Simulation summary

[PBEsol] Si(001) surface with 4 added Ge (configuration 430941): total energy change from the initial state = -0.10 eV